DFT results

According to LDA, the orthorhombic In<sub>2</sub>GaP<sub>3</sub>(100) surface [Imm2] (6.0 Å thick film) has a computed electronic band gap of 0.41 eV.
At the revPBE+D3(BJ) level, cubic KCdCl<sub>3</sub> [Pm-3m] shows a computed electronic band gap of 1.99 eV.
At the PBE+D3(BJ) level, a nanosheet of trigonal ZrAsBr [P3m1] (thickness of 3 layers) shows a computed electronic band gap of 0.36 eV.
According to PBE0@PBE, a nanosheet of In<sub>3</sub>Al<sub>3</sub>Se<sub>4</sub>Te<sub>2</sub> has a computed electronic band gap of 3.00 eV.